Calculated properties

DFT (r2SCAN) run on AgCuMgF₆ in P3̄1c, No. 163 finished: average second-order on-site IFC of Ag atoms = 84 N/m, average second-order on-site IFC of Cu atoms = 345 N/m, average second-order on-site IFC of Mg atoms = 183 N/m, average second-order on-site IFC of F atoms = 105 N/m
DFT (r2SCAN) run on anti-CdI2-type dititanium oxide finished: average second-order on-site IFC of Ti atoms = 202 N/m, average second-order on-site IFC of O atoms = 169 N/m
r2SCAN+U run on CuMgCoF₆ in C2/c, No. 15 finished: average second-order on-site IFC of Cu atoms = 192 N/m, average second-order on-site IFC of Mg atoms = 198 N/m, average second-order on-site IFC of Co atoms = 225 N/m, average second-order on-site IFC of F atoms = 117 N/m
DFT (r2SCAN) run on SnGeO₄ in Cmmm, No. 65 finished: average second-order on-site IFC of Sn atoms = 470 N/m, average second-order on-site IFC of Ge atoms = 370 N/m, average second-order on-site IFC of O atoms = 265 N/m
DFT (r2SCAN) run on Gd₂WO₆ in P2/c, No. 13 finished: average second-order on-site IFC of Gd atoms = 218 N/m, average second-order on-site IFC of W atoms = 667 N/m, average second-order on-site IFC of O atoms = 216 N/m
DFT (r2SCAN) run on NaBeAs in P6₃/mmc, No. 194 finished: average second-order on-site IFC of Na atoms = 32 N/m, average second-order on-site IFC of Be atoms = 132 N/m, average second-order on-site IFC of As atoms = 153 N/m
DFT (r2SCAN) run on InPS4 in I-4 finished: average second-order on-site IFC of In atoms = 149 N/m, average second-order on-site IFC of P atoms = 370 N/m, average second-order on-site IFC of S atoms = 156 N/m
DFT (r2SCAN) run on BaHgO₂ in R3̄m, No. 166 finished: average second-order on-site IFC of Ba atoms = 93 N/m, average second-order on-site IFC of Hg atoms = 252 N/m, average second-order on-site IFC of O atoms = 152 N/m
r2SCAN+U run on LiMnF₄·H₂O in Pnma, No. 62 finished: average second-order on-site IFC of Li atoms = 51 N/m, average second-order on-site IFC of Mn atoms = 419 N/m, average second-order on-site IFC of O atoms = 600 N/m, average second-order on-site IFC of H atoms = 288 N/m, average second-order on-site IFC of F atoms = 123 N/m
r2SCAN+rVV10 run on Sr2CaTe3 in P-3m1 finished: average second-order on-site IFC of Sr atoms = 67 N/m, average second-order on-site IFC of Ca atoms = 58 N/m, average second-order on-site IFC of Te atoms = 69 N/m
r2SCAN+rVV10 run on KInBr₃ in P3̄, No. 147 finished: average second-order on-site IFC of K atoms = 24 N/m, average second-order on-site IFC of In atoms = 132 N/m, average second-order on-site IFC of Br atoms = 54 N/m
DFT (r2SCAN) run on CaAsP in C2, No. 5 finished: average second-order on-site IFC of Ca atoms = 73 N/m, average second-order on-site IFC of As atoms = 131 N/m, average second-order on-site IFC of P atoms = 138 N/m
DFT (r2SCAN) run on NaNdO₂ in I4₁/amd, No. 141 finished: average second-order on-site IFC of Na atoms = 56 N/m, average second-order on-site IFC of Nd atoms = 224 N/m, average second-order on-site IFC of O atoms = 124 N/m
DFT (r2SCAN) run on Ca3SeS2 in P-3m1 finished: average second-order on-site IFC of Ca atoms = 85 N/m, average second-order on-site IFC of Se atoms = 94 N/m, average second-order on-site IFC of S atoms = 88 N/m
r2SCAN+U run on KNiCl3 in P63cm finished: average second-order on-site IFC of K atoms = 16 N/m, average second-order on-site IFC of Ni atoms = 119 N/m, average second-order on-site IFC of Cl atoms = 67 N/m
r2SCAN+rVV10 run on Ag2CuSbSe4 in I-42m finished: average second-order on-site IFC of Ag atoms = 54 N/m, average second-order on-site IFC of Cu atoms = 67 N/m, average second-order on-site IFC of Sb atoms = 170 N/m, average second-order on-site IFC of Se atoms = 106 N/m
DFT (r2SCAN) run on Sc₅Pd₄Si₆ in Immm, No. 71 finished: average second-order on-site IFC of Sc atoms = 123 N/m, average second-order on-site IFC of Pd atoms = 139 N/m, average second-order on-site IFC of Si atoms = 172 N/m
DFT (r2SCAN) run on olivine-type sodium tetrachlorozincate finished: average second-order on-site IFC of Na atoms = 33 N/m, average second-order on-site IFC of Zn atoms = 129 N/m, average second-order on-site IFC of Cl atoms = 65 N/m
DFT (r2SCAN) run on Dy₂Fe₂Si₂C in C2/m, No. 12 finished: average second-order on-site IFC of Dy atoms = 139 N/m, average second-order on-site IFC of Fe atoms = 251 N/m, average second-order on-site IFC of Si atoms = 161 N/m, average second-order on-site IFC of C atoms = 247 N/m
DFT (r2SCAN) run on ZnGeAsP in R3m, No. 160 finished: average second-order on-site IFC of Zn atoms = 120 N/m, average second-order on-site IFC of Ge atoms = 182 N/m, average second-order on-site IFC of As atoms = 149 N/m, average second-order on-site IFC of P atoms = 193 N/m
DFT (r2SCAN) run on Na₅OsO₆ in C2/m, No. 12 finished: average second-order on-site IFC of Na atoms = 72 N/m, average second-order on-site IFC of Os atoms = 746 N/m, average second-order on-site IFC of O atoms = 189 N/m
r2SCAN+rVV10 run on MnZrSe₃ in P2₁/m, No. 11 finished: average second-order on-site IFC of Mn atoms = 71 N/m, average second-order on-site IFC of Zr atoms = 141 N/m, average second-order on-site IFC of Se atoms = 107 N/m
DFT (r2SCAN) run on AuAsO₄ in C2/c, No. 15 finished: average second-order on-site IFC of Au atoms = 494 N/m, average second-order on-site IFC of As atoms = 711 N/m, average second-order on-site IFC of O atoms = 283 N/m
DFT (r2SCAN) run on calcium pyrovanadate (Ca₂V₂O₇) in C2/m, No. 12 finished: average second-order on-site IFC of Ca atoms = 123 N/m, average second-order on-site IFC of V atoms = 795 N/m, average second-order on-site IFC of O atoms = 245 N/m
r2SCAN+U run on FeAlF₆ in R3̄, No. 148 finished: average second-order on-site IFC of Fe atoms = 343 N/m, average second-order on-site IFC of Al atoms = 372 N/m, average second-order on-site IFC of F atoms = 156 N/m
DFT (r2SCAN) run on Ca₃Cr₃N₅ in P1̄, No. 2 finished: average second-order on-site IFC of Ca atoms = 109 N/m, average second-order on-site IFC of Cr atoms = 319 N/m, average second-order on-site IFC of N atoms = 175 N/m
DFT (r2SCAN) run on Mg3ZnO4 in R-3m finished: average second-order on-site IFC of Mg atoms = 188 N/m, average second-order on-site IFC of Zn atoms = 145 N/m, average second-order on-site IFC of O atoms = 186 N/m
DFT (r2SCAN) run on TiFeIrAl in F4̄3m, No. 216 finished: average second-order on-site IFC of Ti atoms = 240 N/m, average second-order on-site IFC of Fe atoms = 190 N/m, average second-order on-site IFC of Ir atoms = 287 N/m, average second-order on-site IFC of Al atoms = 181 N/m
DFT (r2SCAN) run on rubidium chromate (Rb₂CrO₄) in Pnma, No. 62 finished: average second-order on-site IFC of Rb atoms = 37 N/m, average second-order on-site IFC of Cr atoms = 1020 N/m, average second-order on-site IFC of O atoms = 255 N/m
DFT (r2SCAN) run on YbMgNiH4 in P213 finished: average second-order on-site IFC of Yb atoms = 67 N/m, average second-order on-site IFC of Mg atoms = 110 N/m, average second-order on-site IFC of Ni atoms = 224 N/m, average second-order on-site IFC of H atoms = 68 N/m
r2SCAN+rVV10 run on AgPb4O4Cl in P4/n finished: average second-order on-site IFC of Ag atoms = 62 N/m, average second-order on-site IFC of Pb atoms = 154 N/m, average second-order on-site IFC of O atoms = 134 N/m, average second-order on-site IFC of Cl atoms = 43 N/m
DFT (r2SCAN) run on ZnScAlS₄ in Imma, No. 74 finished: average second-order on-site IFC of Zn atoms = 95 N/m, average second-order on-site IFC of Sc atoms = 159 N/m, average second-order on-site IFC of Al atoms = 117 N/m, average second-order on-site IFC of S atoms = 140 N/m